| Formula | Space group | Method | Result |
|---|---|---|---|
| Ti4PtN2 | Cmcm | r²SCAN | σ_abs/V for a small spherical nanoparticle in water at λ = 400–700 nm 16 μm²/μm³; σ_abs/V for a small spherical nanoparticle in water at λ = 700–1350 nm 4.5 μm²/μm³ |
| CoGaRu2Sc4 | R-3m, #166 | r²SCAN | mean atoms-in-molecules (AIM) charge on Sc 1.48 e; mean atoms-in-molecules (AIM) charge on Co -1.10 e; mean atoms-in-molecules (AIM) charge on Ru -1.87 e; mean atoms-in-molecules (AIM) charge on Ga -1.07 e |
| Tl2NiFeF6 | I4/mmm | r²SCAN+U | magnitude of the spin contribution to the nickel magnetic moment in the presence of SOC 1.74 Bohr magnetons; magnitude of the spin contribution to the iron magnetic moment in the presence of SOC 3.44 Bohr magnetons; total spin magnetization with SOC 2.00 μB per formula unit |
| AgCsKSb | P21/m, #11 | r²SCAN+rVV10 | conduction-band effective mass along b 0.20 m0; me*[100] 0.56 m0; me* (⊥ ab) 1.2 m0 |